Computed values

Formula & System & Theory & Remark & Result \\
\hline
a-InGaZnO (In:Ga:Zn = 3:2:1) & O atom (neighbours Ga at 1.87 Å (which has 5 O), In at 2.11 Å (6 O), In at 2.12 Å (6 O)), quenched sample no. 7, free of defects, convolved with a 1 eV broadening function, energies calibrated on the observed peak of ZnO & LAK with a full core hole on r2SCAN geometries & such values missed their lab check; a learned potential made the glass & onset of the O K-edge absorption (where the cross-section reaches 0.25 Mb) 531.95 eV; centroid of the O K-edge absorption (over 528 to 548 eV) 538.42 eV; peak energy of the O K-edge absorption (1st of 2 peaks) 534.3 eV; peak energy of the O K-edge absorption (2nd of 2 peaks) 538.3 eV \\
non-crystalline Ga-Zn oxide of metal composition Ga:Zn = 2:1 & O atom (neighbours Ga at 1.83 Å (which has 4 O), Zn at 1.93 Å (4 O), Ga at 2.10 Å (5 O)), quenched sample no. 6, free of defects, convolved with a 1 eV broadening function, energies calibrated on the observed peak of ZnO & r2SCAN with a full core hole & such values missed their lab check; a learned potential made the glass & onset of the O K-edge absorption (where the cross-section reaches 0.25 Mb) 531.72 eV; centroid of the O K-edge absorption (over 528 to 548 eV) 538.72 eV; peak energy of the O K-edge absorption (1st of 3 peaks) 533.5 eV; peak energy of the O K-edge absorption (2nd of 3 peaks) 538.9 eV; peak energy of the O K-edge absorption (3rd of 3 peaks) 544.2 eV \\
non-crystalline In-Ga oxide of metal composition In:Ga = 1:2 & O atom (neighbours Ga at 1.85 Å (which has 5 O), Ga at 1.91 Å (6 O), In at 2.07 Å (6 O)), quenched sample no. 1, free of defects, convolved with a 1 eV broadening function, energies calibrated on the observed peak of ZnO & LAK with a full core hole on r2SCAN geometries & such values missed their lab check; a learned potential made the glass & onset of the O K-edge absorption (where the cross-section reaches 0.25 Mb) 532.22 eV; centroid of the O K-edge absorption (over 528 to 548 eV) 539.10 eV; peak energy of the O K-edge absorption (1st of 5 peaks) 533.7 eV; peak energy of the O K-edge absorption (2nd of 5 peaks) 534.9 eV; peak energy of the O K-edge absorption (3rd of 5 peaks) 538.8 eV; peak energy of the O K-edge absorption (4th of 5 peaks) 540.4 eV \\
non-crystalline In-Zn oxide of metal composition In:Zn = 1:5 & O atom (neighbours Zn at 2.00 Å (which has 4 O), Zn at 2.00 Å (3 O), Zn at 2.14 Å (4 O), In at 2.22 Å (6 O); 3.25 Å from the defect) at an O vacancy (charge 0; the missing O was bonded to 4 Zn; nearest metals Zn at 1.6 Å, Zn at 1.8 Å, Zn at 1.8 Å, Zn at 2.2 Å and Zn at 2.7 Å), convolved with a 1 eV broadening function, energies calibrated on the observed peak of ZnO & LAK with a full core hole on r2SCAN geometries & such values missed their lab check; a learned potential made the glass; it may ionize in a larger cell & onset of the O K-edge absorption (where the cross-section reaches 0.25 Mb) 531.38 eV; centroid of the O K-edge absorption (over 528 to 548 eV) 538.36 eV; peak energy of the O K-edge absorption (1st of 3 peaks) 533.9 eV; peak energy of the O K-edge absorption (2nd of 3 peaks) 537.2 eV; peak energy of the O K-edge absorption (3rd of 3 peaks) 541.9 eV \\
a-InGaZnO₄ cooled at a rate of 270 × 10¹² K/s & O atom (neighbours Ga at 1.82 Å (which has 4 O), Ga at 1.86 Å (4 O), Zn at 1.98 Å (5 O); 3.28 Å from the defect) at an O vacancy (charge 0; the missing O was bonded to 2 In and 2 Zn; nearest metals In at 1.4 Å, Zn at 2.0 Å, Zn at 2.0 Å, Zn at 3.3 Å and Ga at 3.3 Å), convolved with a 1 eV broadening function, energies calibrated on the observed peak of ZnO & r2SCAN with half a core hole & such values missed their lab check; a learned potential made the glass; the structure isn't a minimum in HSE06; includes a lasting rearrangement of the glass & onset of the O K-edge absorption (where the cross-section reaches 0.25 Mb) 533.28 eV; centroid of the O K-edge absorption (over 528 to 548 eV) 539.34 eV; peak energy of the O K-edge absorption (1st of 3 peaks) 538.3 eV; peak energy of the O K-edge absorption (2nd of 3 peaks) 544.5 eV; peak energy of the O K-edge absorption (3rd of 3 peaks) 546.7 eV \\
In₂O₃ in the amorphous phase & O atom (neighbours In at 2.15 Å (which has 5 O), In at 2.16 Å (5 O), In at 2.27 Å (4 O), In at 2.33 Å (6 O); 2.94 Å from the defect) at an O vacancy (charge 0; the missing O was bonded to 3 In; nearest metals In at 1.9 Å, In at 2.0 Å, In at 2.3 Å, In at 2.5 Å and In at 3.4 Å), convolved with a 1 eV broadening function, energies calibrated on the observed peak of ZnO & r2SCAN with a full core hole & such values missed their lab check; a learned potential made the glass; it may ionize in a larger cell; includes a lasting rearrangement of the glass & onset of the O K-edge absorption (where the cross-section reaches 0.25 Mb) 531.35 eV; centroid of the O K-edge absorption (over 528 to 548 eV) 537.96 eV; peak energy of the O K-edge absorption (1st of 3 peaks) 533.2 eV; peak energy of the O K-edge absorption (2nd of 3 peaks) 535.9 eV; peak energy of the O K-edge absorption (3rd of 3 peaks) 538.5 eV \\
a-InGaZnO (In:Ga:Zn = 1:2:1) & O atom (neighbours Ga at 1.85 Å (which has 4 O), Ga at 1.86 Å (4 O), Zn at 2.00 Å (4 O); 3.36 Å from the defect) at an O vacancy (charge +2; the missing O was bonded to 2 Ga and 1 Zn; nearest metals Zn at 2.1 Å, Ga at 2.3 Å, Ga at 2.9 Å, Ga at 3.0 Å and Zn at 3.7 Å), convolved with a 1 eV broadening function, energies calibrated on the observed peak of ZnO & r2SCAN with a full core hole & such values missed their lab check; a learned potential made the glass & onset of the O K-edge absorption (where the cross-section reaches 0.25 Mb) 532.45 eV; centroid of the O K-edge absorption (over 528 to 548 eV) 538.69 eV; peak energy of the O K-edge absorption (1st of 3 peaks) 534.9 eV; peak energy of the O K-edge absorption (2nd of 3 peaks) 538.1 eV; peak energy of the O K-edge absorption (3rd of 3 peaks) 543.9 eV \\
non-crystalline Ga-Zn oxide of metal composition Ga:Zn = 1:2 & O atom (neighbours Ga at 1.83 Å (which has 4 O), Ga at 1.87 Å (4 O), Zn at 2.03 Å (4 O)), quenched sample no. 6, free of defects, convolved with a 1 eV broadening function, energies calibrated on the observed peak of ZnO & r2SCAN with half a core hole & such values missed their lab check; a learned potential made the glass & onset of the O K-edge absorption (where the cross-section reaches 0.25 Mb) 532.81 eV; centroid of the O K-edge absorption (over 528 to 548 eV) 538.87 eV; peak energy of the O K-edge absorption (1st of 2 peaks) 535.8 eV; peak energy of the O K-edge absorption (2nd of 2 peaks) 543.7 eV \\
a-InGaZnO (In:Ga:Zn = 2:3:1) & O atom (neighbours Ga at 1.96 Å (which has 5 O), In at 2.05 Å (5 O), In at 2.09 Å (6 O)), quenched sample no. 2, free of defects, convolved with a 1 eV broadening function, energies calibrated on the observed peak of ZnO & r2SCAN with a full core hole & such values missed their lab check; a learned potential made the glass & onset of the O K-edge absorption (where the cross-section reaches 0.25 Mb) 531.38 eV; centroid of the O K-edge absorption (over 528 to 548 eV) 538.61 eV; peak energy of the O K-edge absorption (1st of 4 peaks) 532.6 eV; peak energy of the O K-edge absorption (2nd of 4 peaks) 537.2 eV; peak energy of the O K-edge absorption (3rd of 4 peaks) 539.8 eV; peak energy of the O K-edge absorption (4th of 4 peaks) 546.1 eV \\
non-crystalline Ga-Zn oxide of metal composition Ga:Zn = 1:5 & O atom (of a hydroxyl; neighbours Ga at 1.84 Å (which has 4 O), Zn at 2.03 Å (4 O); H at 0.987 Å; 0.99 Å from the defect) at interstitial H (charge +1; as a hydroxyl; nearest metals Zn at 2.3 Å, Zn at 2.4 Å, Zn at 2.4 Å, Ga at 2.6 Å and Zn at 3.1 Å), convolved with a 1 eV broadening function, energies calibrated on the observed peak of ZnO & r2SCAN with a full core hole & such values missed their lab check; a learned potential made the glass; includes a lasting rearrangement of the glass & onset of the O K-edge absorption (where the cross-section reaches 0.25 Mb) 533.82 eV; centroid of the O K-edge absorption (over 528 to 548 eV) 539.75 eV; peak energy of the O K-edge absorption (the only peak) 539.5 eV \\
a-InGaZnO (In:Ga:Zn = 3:1:1) & O atom (neighbours Zn at 1.84 Å (which has 4 O), Ga at 1.87 Å (4 O), In at 2.16 Å (6 O); 2.16 Å from the defect) at an O vacancy (charge +2; the missing O was bonded to 1 In, 1 Ga and 1 Zn; nearest metals In at 2.1 Å, Ga at 2.1 Å, Zn at 2.4 Å, In at 3.2 Å and Ga at 3.3 Å), convolved with a 1 eV broadening function, energies calibrated on the observed peak of ZnO & LAK with a full core hole on r2SCAN geometries & such values missed their lab check; a learned potential made the glass & onset of the O K-edge absorption (where the cross-section reaches 0.25 Mb) 531.72 eV; centroid of the O K-edge absorption (over 528 to 548 eV) 538.81 eV; peak energy of the O K-edge absorption (1st of 3 peaks) 533.2 eV; peak energy of the O K-edge absorption (2nd of 3 peaks) 536.6 eV; peak energy of the O K-edge absorption (3rd of 3 peaks) 544.0 eV \\
amorphous In-Zn oxide (In:Zn = 5:1) & O atom (neighbours Zn at 1.99 Å (which has 4 O), In at 2.10 Å (5 O), In at 2.20 Å (5 O), In at 2.38 Å (5 O); 3.97 Å from the defect) at an O vacancy (charge +2; the missing O was bonded to 4 In; nearest metals In at 2.2 Å, In at 2.2 Å, In at 2.4 Å, In at 2.4 Å and In at 3.0 Å), 1 eV broadening, energy scale calibrated to ZnO's measured peak & r2SCAN with half a core hole & such values missed their lab check; a learned potential made the glass & onset of the O K-edge absorption (where the cross-section reaches 0.25 Mb) 531.31 eV; centroid of the O K-edge absorption (over 528 to 548 eV) 538.24 eV; peak energy of the O K-edge absorption (1st of 2 peaks) 533.8 eV; peak energy of the O K-edge absorption (2nd of 2 peaks) 538.1 eV \\
amorphous In-Ga-Zn oxide (In:Ga:Zn = 2:1:1) & O atom (neighbours Zn at 1.89 Å (which has 4 O), Zn at 1.89 Å (4 O), In at 2.06 Å (5 O)), defect-free, quenched sample 7, 1 eV broadening, energy scale calibrated to ZnO's measured peak & r2SCAN with a full core hole & such values missed their lab check; a learned potential made the glass & onset of the O K-edge absorption (where the cross-section reaches 0.25 Mb) 531.63 eV; centroid of the O K-edge absorption (over 528 to 548 eV) 538.64 eV; peak energy of the O K-edge absorption (1st of 2 peaks) 535.0 eV; peak energy of the O K-edge absorption (2nd of 2 peaks) 537.6 eV \\
a-InGaZnO (In:Ga:Zn = 3:1:2) & O atom (neighbours Ga at 1.87 Å (which has 4 O), Zn at 2.19 Å (4 O), In at 2.31 Å (5 O), In at 2.35 Å (5 O); 2.79 Å from the defect) at an O vacancy (charge +2; the missing O was bonded to 3 In and 1 Zn; nearest metals In at 2.4 Å, In at 2.4 Å, In at 2.4 Å, Zn at 2.9 Å and In at 3.2 Å), convolved with a 1 eV broadening function, energies calibrated on the observed peak of ZnO & LAK with a full core hole on r2SCAN geometries & such values missed their lab check; a learned potential made the glass & onset of the O K-edge absorption (where the cross-section reaches 0.25 Mb) 531.37 eV; centroid of the O K-edge absorption (over 528 to 548 eV) 538.42 eV; peak energy of the O K-edge absorption (1st of 3 peaks) 533.5 eV; peak energy of the O K-edge absorption (2nd of 3 peaks) 540.4 eV; peak energy of the O K-edge absorption (3rd of 3 peaks) 545.9 eV \\
non-crystalline Ga-Zn oxide of metal composition Ga:Zn = 5:1 & O atom (neighbours Ga at 1.89 Å (which has 4 O), Ga at 1.92 Å (4 O), Ga at 1.97 Å (6 O), Zn at 2.07 Å (6 O)), quenched sample no. 3, free of defects, convolved with a 1 eV broadening function, energies calibrated on the observed peak of ZnO & r2SCAN with a full core hole & such values missed their lab check; a learned potential made the glass & onset of the O K-edge absorption (where the cross-section reaches 0.25 Mb) 533.45 eV; centroid of the O K-edge absorption (over 528 to 548 eV) 539.07 eV; peak energy of the O K-edge absorption (1st of 3 peaks) 535.5 eV; peak energy of the O K-edge absorption (2nd of 3 peaks) 538.6 eV; peak energy of the O K-edge absorption (3rd of 3 peaks) 542.8 eV \\
a-InGaZnO (In:Ga:Zn = 1:4:1) & mean spectrum of 8 random O atoms, quenched sample no. 2, free of defects, convolved with a 1 eV broadening function, energies calibrated on the observed peak of ZnO & r2SCAN with half a core hole & such values missed their lab check; a learned potential made the glass & onset of the O K-edge absorption (where the cross-section reaches 0.25 Mb) 532.62 eV; centroid of the O K-edge absorption (over 528 to 548 eV) 539.30 eV; peak energy of the O K-edge absorption (1st of 2 peaks) 535.4 eV; peak energy of the O K-edge absorption (2nd of 2 peaks) 539.8 eV \\
amorphous In-Ga oxide (In:Ga = 2:1) & O atom (neighbours Ga at 2.00 Å (which has 6 O), In at 2.09 Å (6 O), In at 2.14 Å (6 O), In at 2.24 Å (6 O)), defect-free, quenched sample 3, 1 eV broadening, energy scale calibrated to ZnO's measured peak & r2SCAN with a full core hole & such values missed their lab check; a learned potential made the glass & onset of the O K-edge absorption (where the cross-section reaches 0.25 Mb) 532.03 eV; centroid of the O K-edge absorption (over 528 to 548 eV) 538.75 eV; peak energy of the O K-edge absorption (1st of 2 peaks) 533.7 eV; peak energy of the O K-edge absorption (2nd of 2 peaks) 540.8 eV \\
amorphous In-Ga-Zn oxide (In:Ga:Zn = 2:1:2) & O atom (of a hydroxyl; neighbours In at 2.10 Å (which has 5 O), In at 2.20 Å (6 O); H at 1.008 Å; 1.01 Å from the defect) at interstitial H (charge +1; as a hydroxyl; nearest metals Zn at 2.5 Å, In at 2.6 Å, In at 2.7 Å, Zn at 2.9 Å and In at 3.1 Å), 1 eV broadening, energy scale calibrated to ZnO's measured peak & LAK with a full core hole on r2SCAN geometries & such values missed their lab check; a learned potential made the glass & onset of the O K-edge absorption (where the cross-section reaches 0.25 Mb) 532.50 eV; centroid of the O K-edge absorption (over 528 to 548 eV) 539.37 eV; peak energy of the O K-edge absorption (1st of 2 peaks) 533.6 eV; peak energy of the O K-edge absorption (2nd of 2 peaks) 540.1 eV \\
non-crystalline In-Ga oxide of metal composition In:Ga = 1:1 & O atom (neighbours Ga at 1.90 Å (which has 4 O), Ga at 1.94 Å (4 O), Ga at 2.03 Å (6 O), In at 2.38 Å (6 O); 3.9 Å from the defect) at an O vacancy (charge +2; the missing O was bonded to 3 Ga; nearest metals Ga at 2.2 Å, Ga at 2.2 Å, Ga at 2.8 Å, Ga at 2.9 Å and Ga at 3.5 Å), convolved with a 1 eV broadening function, energies calibrated on the observed peak of ZnO & r2SCAN with a full core hole & such values missed their lab check; a learned potential made the glass & onset of the O K-edge absorption (where the cross-section reaches 0.25 Mb) 532.97 eV; centroid of the O K-edge absorption (over 528 to 548 eV) 538.48 eV; peak energy of the O K-edge absorption (1st of 2 peaks) 535.1 eV; peak energy of the O K-edge absorption (2nd of 2 peaks) 537.6 eV \\
amorphous In-Ga-Zn oxide (In:Ga:Zn = 2:1:3) & O atom (neighbours Zn at 1.81 Å (which has 3 O), Zn at 1.85 Å (4 O), Zn at 1.94 Å (4 O)), defect-free, quenched sample 5, 1 eV broadening, energy scale calibrated to ZnO's measured peak & r2SCAN with a full core hole & such values missed their lab check; a learned potential made the glass & onset of the O K-edge absorption (where the cross-section reaches 0.25 Mb) 531.91 eV; centroid of the O K-edge absorption (over 528 to 548 eV) 539.04 eV; peak energy of the O K-edge absorption (1st of 3 peaks) 533.4 eV; peak energy of the O K-edge absorption (2nd of 3 peaks) 535.7 eV; peak energy of the O K-edge absorption (3rd of 3 peaks) 545.6 eV \\